Simulation summary

amorphous In-Ga-Zn oxide (In:Ga:Zn = 4:2:3), In atom (bonded to 5 O; 3.73 Å from the defect) at an O vacancy holding one H (charge +1; as H on metal; the missing O was bonded to 1 In, 1 Ga and 2 Zn; nearest metals Zn at 1.9 Å, Zn at 2.0 Å, Ga at 2.9 Å, Ga at 3.0 Å and In at 3.7 Å) | DFT (r2SCAN) (remark: such values missed their lab check, which had only other elements; a learned potential made the glass; includes a lasting rearrangement of the glass) | indium-115 quadrupolar coupling C_Q: 187 MHz | electric-field-gradient (EFG) asymmetry η: 0.87
In2O3 in the amorphous phase, In atom (bonded to 5 O; to 6 O without the defect; 2.52 Å from the defect) at an O vacancy holding one H (charge +1; as H on metal; the missing O was bonded to 4 In; nearest metals In at 1.9 Å, In at 2.2 Å, In at 2.3 Å, In at 2.5 Å and In at 3.7 Å) | LAK on r²SCAN geometries (remark: such values missed their lab check, which had only other elements; a learned potential made the glass) | indium-115 quadrupolar coupling C_Q: -278 MHz
amorphous InGaZnO4, In atom (bonded to 5 O; 2.20 Å from the defect) at an O vacancy (charge +2; the missing O was bonded to 2 In and 2 Zn; nearest metals Zn at 2.0 Å, In at 2.2 Å, In at 2.5 Å, Zn at 2.6 Å and Ga at 3.1 Å) | HSE06 on r²SCAN geometries (remark: such values missed their lab check, which had only other elements; a learned potential made the glass; includes a lasting rearrangement of the glass) | indium-115 quadrupolar coupling C_Q: 283 MHz
amorphous In-Ga-Zn-O (In:Ga:Zn = 3:1:1), In atom (bonded to 5 O; 3.81 Å from the defect) at an O vacancy (charge +2; the missing O was bonded to 2 In, 1 Ga and 1 Zn; nearest metals Zn at 2.1 Å, In at 2.4 Å, Ga at 2.5 Å, In at 2.7 Å and Zn at 3.3 Å) | HSE06 on r²SCAN geometries (remark: such values missed their lab check, which had only other elements; a learned potential made the glass; includes a lasting rearrangement of the glass) | indium-115 quadrupolar coupling C_Q: 164 MHz